Simulation summary

| Compound | Space group | Case | Theory | Remark | Result | experimental value |
|---|---|---|---|---|---|---|
| CGa₂Hf₆ | P4/mmm, tetragonal | - | DFT (LDA) | doubtful: it includes the strain energy of another functional's geometry | formation energy -0.4 eV atom⁻¹ | - |
| Se₂Te₂TiW | P6̄m2, hexagonal | with the lattice vectors of NbWSe₂Te₂ | DFT-r2SCAN | - | density of states N(E) averaged over approximately EF ± 0.2 eV 0.308 states/eV per atom | - |
| Al3InS4Se2 | Cm | - | optB88-vdW | - | V/N 26 A^3/atom | - |
| Ni₅Ta | Cmmm, orthorhombic | - | DFT-r2SCAN | - | formation energy -0.2 eV atom⁻¹ | - |
| Ag₃As₁₁ | Cm, monoclinic | (001) in-plane biaxial strain of -1% | EV93 | - | theoretical VBM–CBM gap 0.6 eV | - |
| PS₂Sc₃ | Immm, orthorhombic | - | DFT-r2SCAN | - | formation energy -2.1 eV atom⁻¹ | - |
| AlB2-type chromium diboride | P6/mmm, hexagonal | +0.75% [11̄00]/[112̄0] shear strain | DFT-PBEsol | - | lowest q = 0 optical phonon frequency ν_opt (minus sign if imaginary) 424.5 1/cm | - |
| LiNbO3-type zinc metastannate | R3c, rhombohedral | under uniaxial strain of +1.5% in the [0001] direction | DFT-PBEsol | without LO-TO splitting | maximum zone-center phonon frequency (no LO-TO splitting) 663 1/cm | - |
| In₅Ni₂SnSr₂ | C2, monoclinic | - | r2SCAN+rVV10 | - | density of states N(E) averaged over approximately EF ± 0.4 eV 0.477 states/eV per atom | - |
| Mg2HgZn3Se6 | P3m1 | - | r2SCAN-L | doubtful: it includes the strain energy of another functional's geometry | formation energy -0.9 eV atom⁻¹ | - |
| palladium (Pd) | - | under uniaxial strain of -1.6% in the [111] direction | rSCAN | - | density of states N(E) averaged over approximately EF ± 0.2 eV 2.120 states/eV per atom; avg. Fermi velocity vF 2.973 10⁵ m/s; direction-averaged ωp 7.394 eV; unscreened plasma energy in the basal plane 7.243 eV; bare c-axis plasma frequency ωp,c 7.687 eV; direction-averaged ρλ 4.348 10⁻¹⁶ Ω m² | unstrained Pd (Fm-3m): plasma energy = 5.67 eV (from infrared Drude fit, optical), plasma energy = 6.5 eV (crystalline, Drude range up to 0.16 eV, damping 0.16 eV, optical) |
| Au₃Ge | Pm3̄m, cubic | - | DFT-r2SCAN | - | formation energy 0.2 eV atom⁻¹ | - |
| AlCaCu₂ | R3̄m, rhombohedral | - | DFT-PBEsol | - | resistivity ρ at 300 K 7 micro-ohm cm | - |
| As₂Cu₂LaSr | P3̄m1, trigonal | with the lattice vectors of SrLaPt₂As₂ | DFT-PBEsol | - | theoretical VBM–CBM gap 0.0 eV | - |
| sodium diselenide (NaSe) | P1̄, triclinic | - | DFT-PBEsol | - | V/N 27 A^3/atom | - |
| Si₂Sn | I4̄m2, tetragonal | - | SCAN | - | theoretical minimum vertical band gap 0.521 eV | - |